{"compound": "Pb₂Sn₂HgS₅", "space_group": "#8", "system": "-0.75% (010) biaxial strain", "method": "GGA-PBEsol", "strain energy per atom [meV atom⁻¹]": 0.964, "average of the two in-plane principal stresses (tension taken as positive) [GPa]": -0.853}
{"compound": "La₂H₂ClI₃", "space_group": "#156", "system": "cell parameters taken from Y₂H₂ClI₃", "method": "rVV10", "remark": "without LO-TO splitting", "highest phonon wavenumber at q = 0 (without LO–TO splitting) [cm-1]": 1178}
{"compound": "YHfB₄", "space_group": "#191", "method": "HSE06 hybrid DFT", "electronic DOS in a window of about ±0.2 eV centered on the Fermi energy [states/eV per atom]": 0.182, "GH [GPa]": 220.6, "Young's modulus E in the Hill approximation [GPa]": 491.2, "elastic stiffness coefficient c11 [GPa]": 526.9, "elastic stiffness coefficient c12 [GPa]": 40.32, "elastic stiffness coefficient c13 [GPa]": 86.55}
{"compound": "spinel Mg₂GeO₄", "system": "-1.5% strain applied along the [001] axis", "method": "PET-OMAD-S (machine-learned potential)", "minimum optical phonon frequency ω_min at the Γ point (imaginary modes negative) [cm-1]": 190.2}